DFT results

| crystal | symmetry | case | theory | remark | result |
|---|---|---|---|---|---|
| Al2Te5 | Cmc21 | +2% biaxial strain in (001), no Poisson relaxation | LDA | - | E_strain 4.884 meV/atom; mean biaxial stress (tension positive) 1.188 GPa |
| GeSi2C3 | Cm | +1% isotropic strain within the (001) plane | PET-OMat-S (machine-learned potential) | - | E_strain 3.112 meV/atom; mean biaxial stress (tension positive) 4.166 GPa |
| pyrochlore lutetium titanate | - | +1% uniaxial strain parallel to [001] | r2SCAN+rVV10+SOC | - | E_strain 1.119 meV/atom; stress along the uniaxial loading direction (positive for tension) 3.188 GPa |
| Cu2SnTe3 | Imm2 | +3% isotropic strain within the (010) plane | HSE12s | - | E_strain 14.48 meV/atom; mean biaxial stress (tension positive) 2.541 GPa |
| In3BN3P | P3m1 | +2% isotropic strain within the (11-20) plane | AM05 | - | E_strain 9.658 meV/atom; mean biaxial stress (tension positive) 5.345 GPa |
| ZnTe | F-43m | +1.5% shear strain between [001] and [110] | r2SCAN+D3(BJ)-ATM | - | E_strain 0.678 meV/atom; shearing stress 0.514 GPa |
| ordered MgS0.5Se0.5 | R-3m | -0.5% isotropic strain within the (0001) plane | optB88-vdW | - | E_strain 0.426 meV/atom; mean biaxial stress (tension positive) -0.716 GPa |
| Mg2Zn2SSe3 | P3m1 | -1% uniaxial strain parallel to [11-20] | PBEsol | - | E_strain 0.427 meV/atom; stress along the uniaxial loading direction (positive for tension) -0.590 GPa |
| ScSbSe | P4/nmm | +4.5% uniaxial strain parallel to [001] | HSE06 | doubtful | E_strain 13.46 meV/atom |
| TaNO | I41md | -4.5% biaxial strain in (001), no Poisson relaxation | optB88-vdW | - | E_strain 108.8 meV/atom; mean biaxial stress (tension positive) -31.48 GPa |
| wurtzite-derived Zn2PN3 | - | -1% isotropic strain within the (010) plane | SevenNet-0+D3(BJ) (machine-learned potential) | - | E_strain 1.996 meV/atom; mean biaxial stress (tension positive) -3.063 GPa |
| beta-tellurium trioxide | - | -1.2% isotropic strain within the (0001) plane | LAK | - | E_strain 2.304 meV/atom; mean biaxial stress (tension positive) -1.936 GPa |
| Pb3Sn3S2Se4 | P-3m1 | +1.5% uniaxial strain parallel to [1-100] | rev-vdW-DF2 | - | E_strain 1.146 meV/atom; stress along the uniaxial loading direction (positive for tension) 0.870 GPa |
| B2AsSb | P-4m2 | -2.25% uniaxial strain along [001], other dimensions held | PBEsol+D3 | - | E_strain 5.723 meV/atom; stress along the uniaxial loading direction (positive for tension) -5.269 GPa |
| zinc-blende BP | F-43m | +2% uniaxial strain along [110] | r2SCAN | - | E_strain 5.493 meV/atom; stress along the uniaxial loading direction (positive for tension) 7.604 GPa |
| stannite copper cadmium germanium selenide | - | -1.2% isotropic strain within the (001) plane | PET-OMAD-S (machine-learned potential) | - | E_strain 1.364 meV/atom; mean biaxial stress (tension positive) -0.813 GPa |
| ordered GaTe0.5S0.5 | P63mc | +0.8% isotropic strain within the (0001) plane | r2SCAN+D4 | - | E_strain 0.987 meV/atom; mean biaxial stress (tension positive) 0.855 GPa |
| half-Heusler ScPdSb | F-43m | +0.5% isotropic strain within the (001) plane | PBEsol | - | E_strain 0.487 meV/atom; mean biaxial stress (tension positive) 0.798 GPa |
| BaMg2Cu2 | I4/mmm | -1.5% uniaxial strain along [001] | HSE06 | doubtful | E_strain 0.400 meV/atom |
| Mg2CdZnO4 | R3m | +3% uniaxial strain parallel to [0001] | PBEsol | - | E_strain 6.938 meV/atom; stress along the uniaxial loading direction (positive for tension) 7.584 GPa |
| BaAl2SiSe6 | P1 | +2.4% isotropic strain within the (010) plane | r2SCAN | - | E_strain 5.214 meV/atom; mean biaxial stress (tension positive) 1.240 GPa |
| boron sulfide | Cmc21 | -0.5% uniaxial strain parallel to [100] | r2SCAN+D3(BJ) | - | E_strain 0.202 meV/atom; stress along the uniaxial loading direction (positive for tension) -0.925 GPa |
| InAl4P4As | R3m | -1% uniaxial strain along [1-100] | r2SCAN | - | E_strain 0.838 meV/atom; stress along the uniaxial loading direction (positive for tension) -1.217 GPa |
| V2Ru3Zn | P4/mmm | -1.6% uniaxial strain parallel to [001] | HSE12 | - | E_strain 3.302 meV/atom; stress along the uniaxial loading direction (positive for tension) -4.976 GPa |